Relaxed structures from a DFT study of the aqueous cleavage of the Si-H bond of Si(SiH3)3-H (a cluster model of silicon) by HF; 4 further explicit waters

They can include metastable forms and fragments. Learned potentials proposed many of the starting structures.

The reactants' complex (1 F, 19 H, 4 O and 4 Si atoms, singlet), relaxed in B3LYP-D4 in a continuum of water:
28
pbc="F F F"
Si -1.1 -1.431 -3.012
Si -0.986 -0.553 -0.839
Si -2.658 1.066 -0.547
Si -1.288 -2.282 0.716
H 0.346 0.075 -0.643
F 2.752 1.875 -0.857
O 3.136 -0.418 -0.249
O 0.159 1.128 2.515
O 0.574 2.903 0.469
O 1.907 -0.893 2.044
H -0.916 -0.362 -4.029
H -2.428 -2.063 -3.233
H -0.05 -2.463 -3.223
H -3.989 0.463 -0.825
H -2.661 1.579 0.848
H -2.462 2.213 -1.473
H -1.356 -1.755 2.104
H -2.568 -2.982 0.423
H -0.185 -3.276 0.636
H 2.521 -0.898 2.793
H 2.906 0.884 -0.605
H 2.729 -1.008 -0.903
H 0.264 1.782 1.779
H -0.766 0.842 2.473
H 0.835 3.776 0.798
H 1.357 2.574 -0.023
H 1.259 -0.166 2.239
H 2.67 -0.612 0.62

The products' complex (1 F, 19 H, 4 O and 4 Si atoms, singlet), relaxed in B3LYP-D4 in a continuum of water:
28
pbc="F F F"
Si -0.392 -1.265 1.826
Si -1.815 -0.018 0.419
Si -1.94 -0.865 -1.773
Si -1.491 2.306 0.563
H -3.914 1.943 -1.794
F -3.338 -0.279 1.058
O 0.676 0.431 -0.703
O 3.809 -1.181 0.829
O 2.113 -1.881 -1.222
O 2.641 1.295 0.929
H 0.238 -2.393 1.094
H -1.194 -1.83 2.946
H 0.681 -0.419 2.406
H -1.554 0.167 -2.769
H -1.043 -2.038 -1.939
H -3.331 -1.302 -2.069
H -2.691 2.952 1.163
H -1.266 2.904 -0.778
H -0.321 2.623 1.424
H 1.524 -1.097 -1.108
H 2.281 1.427 1.819
H 0.668 0.997 -1.491
H 3.262 -1.519 0.076
H 3.132 0.436 0.973
H 4.722 -1.189 0.504
H 1.563 -2.641 -0.977
H 1.37 0.824 -0.107
H -4.39 1.613 -1.3

An intermediate (1 F, 19 H, 4 O and 4 Si atoms, singlet), relaxed in B3LYP-D4 in a continuum of water:
28
pbc="F F F"
Si -0.224 -0.254 -1.881
Si 0.013 -2.034 -0.374
Si 0.817 -1.741 1.809
Si 2.293 -2.493 -1.2
H -0.44 -3.392 -0.791
F -1.797 -1.769 0.235
O -1.713 3.533 -1.121
O 1.587 1.884 0.758
O -2.444 0.408 1.479
O -0.937 2.391 1.069
H 0.978 0.628 -1.855
H -0.307 -0.795 -3.27
H -1.414 0.624 -1.692
H 1.375 -3.027 2.318
H 1.956 -0.775 1.819
H -0.16 -1.258 2.825
H 2.933 -3.704 -0.584
H 2.36 -2.771 -2.675
H 3.309 -1.406 -0.995
H -1.516 1.54 1.231
H -2.515 4.068 -1.011
H -1.954 2.847 -1.766
H 1.772 1.668 -0.172
H 1.888 1.103 1.254
H -2.453 0.182 2.422
H -2.194 -0.434 1.004
H -1.256 2.84 0.212
H 0.043 2.14 0.949
